Within PBEsol, tetragonal yttrium copper germanide YCu2Ge2 in No. 139 is found to have a phonon-limited resistivity at 300 K of 13 μΩ cm.
Within r2SCAN, monoclinic platinum aluminum silicide Pt3Al5Si in No. 15 is found to have a density of 8.20 g/cm³, an energy above competing phases of 10 meV/atom, a cohesive energy of 5.32 eV/atom and a states at Fermi level of 0.36 per eV per atom.
tetragonal strontium tantalum nitride SrTaN2 in No. 129 was studied in r2SCAN, where its volume equals 16 Å³ per atom.
tetragonal lithium beryllium fluoride Li2BeF4 in No. 121 was studied in r2SCAN+rVV10, where its density equals 2.23 g/cm³ and its cohesive energy equals 4.86 eV/atom.